Computed values

ordered Ga0.5Al0.5Sb in P-4m2 by G0W0@HSE06 → least direct gap by G0W0 from HSE06 1.53 eV, excess of the least direct gap over the band gap by G0W0 from HSE06 0.17 eV
Sn2GaNaN4 in I-42m by G0W0@HSE06 → least direct gap by G0W0 from HSE06 2.01 eV, excess of the least direct gap over the band gap by G0W0 from HSE06 0.00 eV